{"formula": "VZnAgS4", "sg": "I-4", "xc": "DFT-r2SCAN", "elastic Debye temperature θD [K]": 224.2}
{"formula": "NbRh2Zn", "sg": "Fmmm", "xc": "r²SCAN+SOC", "electronic density of states near the Fermi level (within about 0.4 eV) [states/eV per atom]": 0.366}
{"formula": "Tl2PbI2Cl2", "sg": "Cm", "xc": "DFT-PBEsol", "mass per unit volume [g cm⁻³]": 5.856, "mean nearest-neighbor separation [Å]": 3.032, "cell length a [Å]": 15.61, "b-axis length [Å]": 4.450, "lattice constant c [Å]": 8.664, "conventional unit-cell parameter β [degrees]": 117.6}
{"formula": "Cu3CrSe4", "sg": "P-43m", "xc": "optB88-vdW", "electronic density of states near the Fermi level (within about 0.4 eV) [states/eV per atom]": 0.333, "spin polarization around the Fermi energy [%]": 85.46, "maximum site-projected spin moment [μ_B]": 1.311}
{"formula": "Pd2CoSi6", "sg": "P-3m1", "xc": "DFT-PBEsol", "E_f [eV per atom]": -0.39}
{"formula": "NiAlGe", "sg": "F-43m", "case": "at 16 GPa", "xc": "PET-OMAD-S (machine-learned potential)", "mean atomic volume [Å³ per atom]": 13.1}
{"formula": "Ta4SiC2Sb", "sg": "P-6m2", "xc": "rSCAN", "calculated energy band gap [eV]": 0.00}
{"formula": "NiCoIn2Sb2", "sg": "R3m", "xc": "DFT-r2SCAN", "electronic density of states near the Fermi level (within about 0.2 eV) [states/eV per atom]": 0.301}
{"formula": "Rh3ScB2", "sg": "P6/mmm", "xc": "HISS", "mean atomic volume [Å³ per atom]": 12.3}
{"formula": "ZnSnBaSb2", "sg": "Cmc21", "case": "pressure: 3 GPa", "xc": "DFT-PBEsol", "electronic density of states near the Fermi level (within about 0.2 eV) [states/eV per atom]": 0.242}
{"formula": "AuNiPdTi", "sg": "I-4m2", "xc": "DFT (LDA)", "remark": "doubtful: it includes the strain energy of another functional's geometry", "E_f [eV per atom]": -0.49}
{"formula": "HgCsBrCl2", "sg": "P21/m", "xc": "LAK", "CBM effective mass [m_e]": 0.66}
{"formula": "NbTaAsN", "sg": "Pmm2", "xc": "DFT-r2SCAN", "remark": "without LO-TO splitting", "highest phonon wavenumber at q = 0 (without LO–TO splitting) [1/cm]": 515}
{"formula": "ordered Mg0.25Cd0.25Hg0.25Zn0.25Te", "sg": "Pm", "xc": "DFT-HSE06", "highest Γ-point phonon frequency of the simulation cell [1/cm]": 249.3, "E_mix (ref. MgCd2ZnTe4 and MgHg2ZnTe4, both Pmm2) [meV/atom]": 0.330}
{"formula": "CaAl2O4", "sg": "P21/m", "xc": "DSH", "calculated direct band gap [eV]": 8.755}
{"formula": "SnNbTiC", "sg": "P-3m1", "xc": "r²SCAN+rVV10", "mean atomic volume [Å³ per atom]": 15.3}